Computed values

We ran r2SCAN ΔSCF on r2SCAN+rVV10 geometries on a surface Si atom (bonded to 3 Si, and to Ga of the adsorbate; 0.2 Å below the adsorbate-free surface's top heavy atom) beside reacted GaEt3 (split into C4H10Ga (on Si) and C2H5 (on Si)) on unpassivated silicon (100) in the p(2×2) tilted-dimer structure (surface coverage 0.85 nm⁻²) (remark: its lab check passed, but had no case like this; other products may be lower) and found that its binding energy Eb of the silicon 2p3/2 level with respect to the vacuum level of the surface without adsorbates (calibrated to one measured line) is 103.92 eV, its silicon 2p3/2 core-electron binding energy shift (ΔCEBE) from the same level in the substrate is -0.33 eV, its initial-state part of BE(Si 2p3/2) − BE(substrate Si 2p3/2) is -0.39 eV and its final-state term of ΔEB(Si 2p3/2) relative to the substrate peak is 0.06 eV.
We ran r2SCAN ΔSCF on r2SCAN+rVV10 geometries on a surface Si atom (bonded to 3 Co and 2 Si, and to O of the adsorbate; level with the adsorbate-free surface's top heavy atom) beside reacted SOCl2 (split into OS (on Co and Si) and 2 × Cl (on Co and Si)) on bare CoSi2(111) slab whose topmost trilayer is Si–Co–Si (surface coverage 0.91 nm⁻²) (remark: its lab check passed, but had no case like this; other products may be lower) and found that its Si 2p3/2 core-level binding energy relative to EF (calibrated against one experimental peak) is 99.77 eV, its silicon 2p3/2 core-electron binding energy shift (ΔCEBE) from the same level in the substrate is 0.38 eV, its initial-state part of BE(Si 2p3/2) − BE(substrate Si 2p3/2) is 0.31 eV and its final-state term of ΔEB(Si 2p3/2) relative to the substrate peak is 0.07 eV.
We ran PBEsol ΔSCF on r2SCAN+rVV10 geometries on a surface Si atom (bonded to 3 O, and to Cl of the adsorbate; 1.5 Å below the adsorbate-free surface's top heavy atom) beside reacted BCl3 (split into BCl2 (on O) and Cl (on Si)) on dehydrated a-SiO2 surface carrying free OH groups (1.4 per nm²) alongside strained, exposed Si atoms (surface coverage 0.69 nm⁻²) (remark: its lab check passed, but had no case like this; one small patch, and a learned potential made the glass; the surface is metastable, as it has a lower form; other products may be lower) and found that its binding energy Eb of the silicon 2p3/2 level with respect to the vacuum level of the surface without adsorbates (calibrated to one measured line) is 108.92 eV and its silicon 2p3/2 core-electron binding energy shift (ΔCEBE) from the same level in the substrate is 0.34 eV.
We ran PBEsol ΔSCF on r2SCAN+rVV10 geometries on a surface Si atom (bonded to 3 Si and 4 Ti, and to Al of the adsorbate; 0.6 Å below the adsorbate-free surface's top heavy atom) beside intact adsorbed AlMe2(OiPr) on clean C54 TiSi2(001) surface (surface coverage 0.64 nm⁻²) (remark: its lab check passed, but had no case like this; the thin slab distorts; the surface is metastable, as it has a lower form; a bond of the surface opens) and found that its Si 2p3/2 core-level binding energy relative to EF (calibrated against one experimental peak) is 99.14 eV and its silicon 2p3/2 core-electron binding energy shift (ΔCEBE) from the same level in the substrate is -0.02 eV.
We ran r2SCAN ΔSCF on r2SCAN+rVV10 geometries on a Si atom (in Cl2Si; bonded to 2 Cl, and to 3 Co of the surface) of reacted Si2Cl6 (split into Cl3Si2 (on Co) and 3 × Cl (on Co)) on clean Co(0001) surface (surface coverage 1.19 nm⁻²) (remark: its lab check passed, but had no case like this; other products may be lower) and found that its Si 2p3/2 core-level binding energy relative to EF (calibrated against one experimental peak) is 100.62 eV.
We ran r2SCAN ΔSCF on r2SCAN+rVV10 geometries on a Si atom (in C3H9Si; bonded to 3 C, and to S of the surface) of the adsorbed product of the step S-H* + SiMe3(NMe2) → S-SiMe3* + HNMe2 on zinc-blende ZnS(110), with one H2S for each top Zn, a third of them split into SH and H (surface coverage 0.82 nm⁻²) (remark: its lab check passed, but had no case like this; the surface is metastable, as it has a lower form; the product may have lower forms) and found that its binding energy Eb of the silicon 2p3/2 level with respect to the vacuum level of the surface without adsorbates (calibrated to one measured line) is 105.89 eV.
We ran RPBE ΔSCF on r2SCAN+rVV10 geometries on a Si atom (bonded to 3 C and Te; one of 2 alike) of gaseous bis(trimethylsilyl)tellurium (Te(SiMe3)2) (gas phase, single molecule) (remark: its lab check passed, but lacked some of these elements) and found that its Si 2p3/2 BE (vs. E_vac, one-point calibration to experiment) is 105.79 eV and its EB(Si 2p3/2) − EB(Si 2p3/2 of Si bonded to 4 H in gas-phase SiH4) is -1.31 eV.
We ran r2SCAN ΔSCF on r2SCAN+rVV10 geometries on a Si atom (bonded to H and Cl, and to 2 Ni of the surface) of intact adsorbed SiH3Cl on clean NiAl(110) (surface coverage 1.08 nm⁻²) (remark: its lab check passed, but had no case like this; partly dissociated, with a bond stretched by over 18%; at best metastable, as a reacted form is lower) and found that its Si 2p3/2 core-level binding energy relative to EF (calibrated against one experimental peak) is 100.77 eV.
We ran r2SCAN ΔSCF on r2SCAN+rVV10 geometries on a surface Si atom (bonded to 4 Ni and Si, and to Si of the adsorbate; 0.1 Å above the adsorbate-free surface's top heavy atom) beside reacted SiH2Cl2 (split into ClH2Si (on Ni and Si) and Cl (on Si)) on clean NiSi(010) (Pnma setting, b the shortest axis) (surface coverage 0.89 nm⁻²) (remark: its lab check passed, but had no case like this; the thin slab distorts; the surface is metastable, as it has a lower form; other products may be lower) and found that its Si 2p3/2 core-level binding energy relative to EF (calibrated against one experimental peak) is 99.14 eV, its silicon 2p3/2 core-electron binding energy shift (ΔCEBE) from the same level in the substrate is -0.43 eV, its initial-state part of BE(Si 2p3/2) − BE(substrate Si 2p3/2) is -0.46 eV and its final-state term of ΔEB(Si 2p3/2) relative to the substrate peak is 0.03 eV.
When a Si atom (in SiH3; bonded to 3 H, and to N of the surface) of the adsorbed product of the step N-H* + Si2H6 → N-SiH3* + SiH4 on β-Si3N4(0001) with 6.0 NH2 and 6.0 NH per nm² (coverage 0.67 per nm²) is calculated with r2SCAN ΔSCF on r2SCAN+rVV10 geometries (remark: its lab check passed, but had no case like this; the product may have lower forms), the binding energy Eb of the silicon 2p3/2 level with respect to the vacuum level of the surface without adsorbates (calibrated to one measured line) is 105.19 eV, the silicon 2p3/2 core-electron binding energy shift (ΔCEBE) from the same level in the substrate is 0.52 eV, the initial-state part of BE(Si 2p3/2) − BE(substrate Si 2p3/2) is -0.06 eV and the final-state term of ΔEB(Si 2p3/2) relative to the substrate peak is 0.58 eV.
When a surface Si atom (bonded to 2 Si and Ge, and to O of the adsorbate; 1.3 Å below the adsorbate-free surface's top heavy atom) beside adsorbed atomic O on hydrogen-passivated Si0.5Ge0.5(100)-2×1 surface (one H on each dimer atom) (surface coverage 0.82 nm⁻²) is calculated with HSE06 ΔSCF on r2SCAN+rVV10 geometries (remark: one random arrangement of the alloy; a bond of the surface opens), the binding energy Eb of the silicon 2p3/2 level with respect to the vacuum level of the surface without adsorbates (calibrated to one measured line) is 104.83 eV and the silicon 2p3/2 core-electron binding energy shift (ΔCEBE) from the same level in the substrate is 0.83 eV.
We ran PBEsol ΔSCF on r2SCAN+rVV10 geometries on a Si atom (in C5H16NSi2; bonded to N and 2 C, and to Ru of the surface) of reacted SiMe3(NHSiMe3) (split into C5H16NSi2 (on Ru) and CH3 (on Ru)) on clean Ru(0001) surface (surface coverage 0.99 nm⁻²) (remark: its lab check passed, but had no case like this; other products may be lower) and found that its Si 2p3/2 core-level binding energy relative to EF (calibrated against one experimental peak) is 100.13 eV.
When a Si atom (in ClH2Si; bonded to 2 H and Cl, and to O of the surface) of reacted SiH2Cl2 (split into ClH2Si (on O and Zn) and Cl (on Ga)) on bare amorphous InGaZnO4 (coverage 0.86 per nm²) is calculated with r2SCAN ΔSCF on r2SCAN+rVV10 geometries (remark: its lab check passed, but had no case like this; one small patch, and a learned potential made the glass; other products may be lower), the binding energy Eb of the silicon 2p3/2 level with respect to the vacuum level of the surface without adsorbates (calibrated to one measured line) is 108.05 eV.
We ran r2SCAN ΔSCF on r2SCAN+rVV10 geometries on a Si atom (in H9NSi3; bonded to 2 H and N, and to N of the surface) of reacted trisilylamine (rearranged) on clean TiN(100) (surface coverage 0.86 nm⁻²) (remark: its lab check passed, but had no case like this; other products may be lower) and found that its Si 2p3/2 core-level binding energy relative to EF (calibrated against one experimental peak) is 101.90 eV.